With transition-state theory on r²SCAN+rVV10, we obtain for the reaction Hf-N + HCl → Hf-Cl + H-N of one molecule with one Hf-N bond in amorphous Hf2Si2O5N2 (at one 2.12 Å bond picked for a low transition state, with the attacked Hf bonded to 3 O and 2 N, and the leaving N to 1 Si and 2 Hf at angles of 99° and 135° to the bond) (remark: not checked against measurements; a learned potential made the glass; the attacked bond doesn't fully break; no tunnelling or back reaction) a pre-exponential factor including the ZPE term at 25 °C (log10 of the value in s⁻¹) of 13.6, a pre-exponential factor including the ZPE term at 400 °C (log10 of the value in s⁻¹) of 13.0 and a pre-exponential factor including the ZPE term at 900 °C (log10 of the value in s⁻¹) of 12.8. Calculations on the reaction H2* → 2 H* on Ru/Si-terminated CsCl-type RuSi(110) precovered with 14.4 H per nm² (supercell area of 0.97 nm²) with harmonic transition-state theory on r²SCAN+rVV10//rev-vdW-DF2 (remark: the same calculation in rev-vdW-DF2 missed its lab check on clean surfaces' barriers; getting through the layer probably has a higher barrier) yield a log10(k1/s⁻¹), forward step, T = 200 °C of 12.0, a log10(k1/s⁻¹), forward step, T = 300 °C of 11.6, a log10(k1/s⁻¹), forward step, T = 400 °C of 11.3, a log₁₀(k_−1/s⁻¹), reverse step, per site with θ = 1 for each reacting adsorbate, T = 300 °C of 12.1 and a log10 of the reactive uptake coefficient at 300 °C, excluding site blocking by the layer of -0.4. Calculations on the phosphorus-titanium pair (P_{Si}–Ti_{Si}) in 4H-SiC (P63mc, hexagonal) (polytype 4H, defect charge +1, local symmetry C1) with HSE06 at r²SCAN's lattice yield an interatomic distance d_P–C from the defect P, averaged over 4 adjacent C atoms of 1.810 angstrom. Calculations on a single Sn adatom on bare wurtzite ZnO(10-10) (unreacted with the surface) with r²SCAN+rVV10 (remark: this method missed its lab check; rests on an intact structure that is metastable against reacting with the surface) yield an adatom binding energy Eb, free-atom reference (positive = bound) of 2.41 eV.